r2SCAN run on TlPrSe2O6 in C2/c, #15 finished: energy separation between the two highest valence bands = 0.00 eV
r²SCAN+rVV10 run on LaAs2 in Cmce, #64 finished: imaginary part of the interband dielectric function at 3 eV = 8.3, imaginary part of the interband dielectric function at 5 eV = 11
r2SCAN run on In2Mg2Sr in I4/mmm, #139 finished: formation energy from the elements = -0.4 eV atom⁻¹
r2SCAN run on Rh3Pt4Zn2 in C2/m finished: μ_0M_s = 0.052 T, spin polarization at EF = 12 %